Q: What does DFT (PBEsol) give for a (100) slab of Pt<sub>5</sub>W (Cmmm, no. 65) (7.8 Å thick)?
A: The N(E) within ~0.2 eV of E<sub>F</sub> is 0.890 states/eV per atom.

Q: What does DFT-LDA give for Si incorporated on the Ge sublattice (SiGe) in chalcopyrite zinc germanium arsenide (sublattice concentration 1/10) (remark: doubtful: it includes the strain energy of another functional's geometry)?
A: The substitution energy E<sub>sub</sub> is -0.20 eV.

Task: estimate the r2SCAN meta-GGA result for Be incorporated on the Al sublattice (BeAl) (next to 5 As and 1 P) in Al<sub>6</sub>GaP<sub>3</sub>As<sub>4</sub> (C2/m, no. 12) (sublattice concentration 1/18) (remark: doubtful: it includes the strain energy of another functional's geometry).
Answer: substitution energy E<sub>sub</sub> 1.20 eV

Task: estimate the DFT (PBEsol) result for ScGa3Al2N6 (P2) (remark: doubtful: it relaxed to a cell whose proportions differ from the given one's by over 8%).
Answer: median energy of optical excitations 6.735 eV

Q: What does HSE06 hybrid DFT give for Ta<sub>2</sub>SrBa<sub>3</sub>O<sub>9</sub> (P-3m1, no. 164)?
A: The calculated widest band gap in the vicinity of the Fermi level is 4.939 eV and the calculated HOMO-LUMO gap is 4.939 eV.

Task: estimate the PET-MAD-S 1.6 (machine-learned potential) result for Zn incorporated on the Pd sublattice (ZnPd) (12-fold site) in InPd<sub>5</sub>Ge (P4/mmm, no. 123) (sublattice concentration 1/20).
Answer: substitution energy E<sub>sub</sub> 0.22 eV

Q: What does r2SCAN+SOC give for Ba incorporated on the Ca sublattice (BaCa) in NiCaAsN (P4/nmm, no. 129) (sublattice concentration 1/8)?
A: The N(E) within ~0.4 eV of E<sub>F</sub> is 0.380 states/eV per atom.

Task: estimate the DFT (PBEsol) result for V<sub>2</sub>HfO<sub>6</sub> (C2/m, no. 12).
Answer: volume per atom 13.7 A^3/atom

Task: estimate the r2SCAN+SOC result for the (110) surface of TiNbCN (I41md) (4.6 Å film).
Answer: N(E) within ~0.2 eV of E<sub>F</sub> 0.461 states/eV per atom

Task: estimate the optB88-vdW result for Nb incorporated on the W sublattice (NbW) in MoWSe<sub>2</sub>Te<sub>2</sub> (P-3m1, no. 164) (sublattice concentration 1/6) (remark: doubtful).
Answer: total spin moment m<sub>s</sub> of the cell 0.166 Bohr magnetons and maximum atom-resolved spin moment 0.042 Bohr magnetons

Task: estimate the r2SCAN+D3(BJ) result for a (110) slab of Mo<sub>4</sub>WTa<sub>5</sub> (P4/mmm, no. 123) (6.8 Å thick).
Answer: vacuum work function 4.76 eV

Task: estimate the r2SCAN+rVV10 result for the (0001) surface of PtNi2Cu3 (R-3m) (18.8 Å film).
Answer: γ<sub>surf</sub> 1.85 J m-2

Q: What does PBEsol+DMFT give for Cl incorporated on the F sublattice (ClF) in MnCaCs<sub>2</sub>F<sub>6</sub> (Fm-3m, no. 225) (sublattice concentration 1/18)?
A: The largest long-lived d-shell local moment in the paramagnetic state is 4.930 Bohr magnetons and the max. instantaneous d moment is 4.937 Bohr magnetons.

Q: What does DFT-LDA give for ZnSiSbAs (I2<sub>1</sub>2<sub>1</sub>2<sub>1</sub>, no. 24)?
A: The CBM effective mass is 0.05 m_0.

Q: What does r2SCAN+D3(BJ) give for Al<sub>3</sub>B<sub>2</sub>P<sub>4</sub>As (Cm, no. 8)?
A: The calculated bandgap is 0.89 eV.

Task: estimate the HSE06 hybrid DFT result for a (001) slab of Pt<sub>4</sub>Rh<sub>3</sub>Ru<sub>2</sub> (C2/m, no. 12) (11.6 Å thick).
Answer: calculated bandgap 0.00 eV

Task: estimate the r2SCAN+rVV10 result for neutral Cu on the Y site (CuY) in CuNi<sub>3</sub>Y<sub>2</sub> (P6<sub>3</sub>/mmc, no. 194) (calculated in a cell of 36 atoms).
Answer: N(E) within ~0.4 eV of E<sub>F</sub> 0.583 states/eV per atom

Task: estimate the MACE-MPA-0 (machine-learned potential) result for the (100) surface of BeHg2Te3 (Cmc21) (6.5 Å film).
Answer: γ<sub>surf</sub> 0.11 J m-2

Task: estimate the WC result for MnTiSb (P4/nmm, no. 129).
Answer: elastic tensor component C<sub>33</sub> 234.7 GPa, elastic tensor component C<sub>44</sub> 21.97 GPa, ν<sub>H</sub> 0.333, v<sub>L</sub> (polycrystal) 5.081 km/s, transverse acoustic velocity v<sub>T</sub> in polycrystalline form 2.541 km/s and Debye temperature (elastic) 330.5 K

Q: What does r2SCAN+D3(BJ)-ATM give for a (001) slab of Ti<sub>6</sub>CO<sub>2</sub> (Pnnm, no. 58) (4.4 Å thick)?
A: The calculated bandgap is 0.00 eV.

Task: estimate the HSE06 hybrid DFT result for ZnRuBaP (P4/nmm, no. 129).
Answer: N(E) within ~0.2 eV of E<sub>F</sub> 0.353 states/eV per atom

Q: What does DFT (PBEsol) give for a (100) slab of Nb<sub>3</sub>Ge<sub>2</sub> (P4/mbm, no. 127) (6.8 Å thick)?
A: The calculated bandgap is 0.00 eV.

Task: estimate the SevenNet-0 (machine-learned potential) result for a (001) slab of Co<sub>4</sub>SrGe<sub>6</sub> (I-42m, no. 121) (8.5 Å thick).
Answer: γ<sub>surf</sub> 0.72 J m-2

Q: What does DFT (PBEsol) give for a neutral Zr-site vacancy (VZr) in Ti<sub>3</sub>ZrC<sub>2</sub>S<sub>2</sub> (P3m1, no. 156) (calculated in a cell of 32 atoms)?
A: The N(E) within ~0.4 eV of E<sub>F</sub> is 0.319 states/eV per atom.